Q: What does r²SCAN+rVV10 give for BrF5 (Pnma)?
A: The atomic volume is 14.2 Å3/atom.

Task: estimate the DFT-r2SCAN result for ThFe4Al8 (I4/mmm).
Answer: atomic volume 15.0 Å3/atom